Computed values

1. ordered WReS₀.₅Se₃.₅ (P3m1): revPBE (remark: doubtful) electronic density of states near the Fermi level (within about 0.4 eV) 0.438 states/eV per atom